Calculated properties

[PBEsol] Si₂Sn [P3m1, trigonal], (112̄0) surface plane, 8.2 Å layer with hydrogen surface passivation: electron affinity = 3.50 eV
[PBEsol] S₃Sc₂ [C2/m, monoclinic], (010) surface plane, film thickness 21.9 Å: electron affinity = 4.44 eV
[RPBE] Al₂GaN₃ [Cmc2₁, orthorhombic], (100) surface plane, film thickness 4.7 Å: electron affinity = 3.34 eV
[HSE06@PBE] GaAlN2 [P3m1], (11-20) surface, 9.5 Å film: electron affinity = 3.24 eV